Calculated properties

linear response in PBEsol predicts that C14 MoBe₂ has a total EPC strength of 0.37.
r2SCAN+rVV10 gives Au3 K1 Si2 Sn1 Te6 (R3) a total magnetic moment per atom of 0.00 Bohr magnetons per atom.
r2SCAN, from the Fermi surface predicts that N2 Ti1 W1 (P4/mmm) has a mean intraband plasma frequency of 8.63 eV.
HSE06 hybrid DFT gives C1 Si1 (P-3m1) a valence-band N_v*K* at the HSE06 level of 2.0, a smallest principal hole effective mass (HSE06) of 0.69 mₑ, a smallest HSE06-calculated vertical energy distance from the hole band to the next band near the VB edge of 0.02 eV, an assured hole complexity factor calculated with the HSE06 hybrid functional of 2.0 and an assured m*_DOS,h (HSE06) of 1.64 mₑ.
r2SCAN+U predicts that orthorhombic CeVO₃ (remark: the magnetic order is undecided) has a max. atomic moment of 1.47 Bohr magnetons, a saturation magnetic polarisation J_s of 0.19 T and an energy advantage of parallel spin alignment over the best alternative arrangement of -6 meV per magnetic atom.
r2SCAN meta-GGA gives the (100) face of N4 Zr3 (Pnma) a surface energy γ of 1.59 J/m^2.
r2SCAN+U with the gap of HSE06, with independent particles gives NiV2O6 (P-1) an extinction coefficient k of the film at 193 nm of 1.41 and a film RI at 193 nm of 2.33.
r2SCAN+U predicts that Hf1 Ni1 O3 (R3c) has a shear modulus of 85 GPa and a Young modulus of 223 GPa.
Boltzmann equation in r2SCAN, with Au's mass set to 35.5 gives Al2 Au2 Ba3 O5 (I2₁3) (temperature: 300, mass of: Au, mass: 35.5) a relative coherence contribution to the lattice thermal conductivity at 300 K (BTE, r2SCAN, one element's mass changed) of 16.00 %, a relative weight of four-phonon processes in the scattering of heat-conducting phonons at 300 K after changing the mass of one atomic species (r2SCAN Boltzmann transport) of 5.0 %, a Λ_50 at 300 K (phonon BTE, r2SCAN, mass of one element changed) of 29.6 nm, a r2SCAN phonon thermal conductivity in the a direction at 300 K from Boltzmann transport theory with one element's mass artificially altered of 1.66 W/(m·K), a r2SCAN lattice thermal conductivity κ_lat in the b direction at 300 K from the Boltzmann transport equation with one element's mass altered of 1.66 W/(m·K) and a lattice thermal conductivity along the c axis at 300 K (BTE, r2SCAN, one element's mass modified) of 1.66 W/(m·K).
rev-vdW-DF2 predicts that ZnIn2SnAs4 (I-4) has a total magnetic moment per atom of 0.00 Bohr magnetons per atom.
r2SCAN meta-GGA predicts that Ba4 O12 Ta3 Ti1 (P4/mmm) has a total magnetic moment per atom of 0.03 Bohr magnetons per atom.
r2SCANh gives Cd1 Ga12 P12 S1 (R3) a static relative permittivity of 11.0.
strained cells' levels (r2SCAN, without spin-orbit coupling) predicts that BaSnGeSbAs (R3m) has a conduction-band deformation potential of 4.3 eV.
r2SCAN+rVV10 gives I1 Pb1 Te4 Tl3 Zr1 (P4₁) (temperature: 300) a c-axis κ_lat at 300 K from first-principles Boltzmann transport (r²SCAN) of 0.45 W/(m·K).
DFT (PBEsol) predicts that the (111) face of Ni1 Rh1 Y2 (Fm-3m) (no spin) has a surface energy γ of 1.36 J/m^2.
r2SCAN meta-GGA predicts that N7 O1 Sn6 (R3m) has an average volume per atom of 13.6 Å³/atom.
r2SCAN meta-GGA predicts that the (010) face of Hf1 N1 Zr1 (Cmmm) has a workfunction of 3.30 eV.
HSE06 hybrid DFT predicts that Ag2BeSiS4 (I-42m) has a computed minimum direct band gap of 2.75 eV, a ρ_calc of 4.11 g cm⁻³ and an energy relative to the most stable decomposition products of 60 meV per atom.
r2SCAN meta-GGA gives Bi2 Cd1 O1 (P2/m) a ρ_calc of 9.28 g cm⁻³, an energy relative to the most stable decomposition products of 79 meV per atom, a cohesive energy of 2.67 eV per atom and a DOS(E_F) of 0.05 per eV per atom.
r2SCAN meta-GGA predicts that La1 Li1 O6 Pt2 (Pmn2₁) has an average volume per atom of 11.7 Å³/atom.
Boltzmann equation in r2SCAN gives Al1 Be2 Nb1 O6 (R-3) (temperature: 600) an average lattice thermal conductivity at 600 K (r2SCAN) of 7 W/(m·K), a r2SCAN BTE phonon thermal conductivity κ_ph in the direction of poorest heat conduction at 600 K of 6.19 W/(m·K), a κ_L,max/κ_L,min at 600 K (r2SCAN, BTE) of 1.20, an average phonon broadening relative to mode frequency at 600 K from the BTE with the r2SCAN functional of 2.90 % and a wave-like tunneling fraction of the lattice thermal conductivity at 600 K from the Boltzmann transport equation with r2SCAN of 13.00 %.
r2SCAN meta-GGA gives the (001) face of Ba2 Cu1 Ni2 (Cm) a surface energy γ of 0.27 J/m^2.
r2SCAN meta-GGA predicts that Ge3 Si1 (I-42d) has a compression modulus of 78 GPa.
r2SCAN+U predicts that Tl2CuAuO2 (F222) has a total magnetic moment per atom of 0.00 Bohr magnetons per atom.
r2SCAN meta-GGA predicts that Ga1 N2 O1 P1 (C2/m) (temperature: 300, grain: 20) has a r2SCAN-BTE phonon thermal conductivity at 300 K, maximised over all directions of 40.40 W/(m·K), an isotopically pure average lattice thermal conductivity at 300 K (r2SCAN, BTE) of 29.91 W/(m·K), a four-phonon contribution to the total scattering rate of heat-carrying phonons at 300 K (BTE, r2SCAN) of 5.1 %, a mean free path above which phonons carry half of the heat at 300 K (Boltzmann transport, r²SCAN) of 143.2 nm, a κ_ph,a (300 K, r2SCAN BTE) of 21.78 W/(m·K) and a κ_L along b at 300 K (r2SCAN, phonon BTE) of 40.40 W/(m·K).
r2SCAN meta-GGA gives Au1 Cu3 Sc8 Tc4 (Pm-3m) a computed electronic band gap of 0.00 eV.
r2SCAN meta-GGA predicts that the (111) face of Ga6 Rh1 (C2/c) has a surface energy γ of 0.79 J/m^2.
r2SCAN meta-GGA predicts that LaNiAsO6 (P-6c2) has an absolute ratio of negative- to positive-Grüneisen mode contributions to thermal expansion at 300 K, calculated with r²SCAN of 4 % and a direction-averaged CLTE at 300 K (full QHA with r2SCAN) of 4.3 ppm/K.
r2SCAN meta-GGA gives CaLa3C6 (R3c) an E_f of -0.24 eV per atom.
the Bethe-Salpeter equation (on r2SCAN's bands) gives B1 H1 O1 (Pmmn) a S_1 exciton binding energy (BSE) of 2.233 eV, an energy of the lowest singlet exciton relative to the lowest triplet of 825.5 meV, an oscillator strength f of the lowest-energy bright exciton, maximized over light polarization of 3.0 per nm³, a total oscillator strength f_tot of the first bright exciton of 1.01 per nm³, an E(first non-dark singlet) − E(S_1) of 0.000 meV and an energy of the first bright exciton relative to the lowest singlet exciton of 0.000 meV.
r2SCAN+rVV10 gives Cu2AuTaTe4 (P-42m) a ρ_calc of 7.81 g cm⁻³, an energy relative to the most stable decomposition products of -5 meV per atom and a cohesive energy of 4.07 eV per atom.
r2SCAN meta-GGA predicts that Au3 Hg1 (Pm-3m) has an E_f of 0.04 eV per atom. Experiment gives Au3 Hg1 (phase not stated) a formation enthalpy of -2.5 kJ/mol, or -0.0065 eV/atom.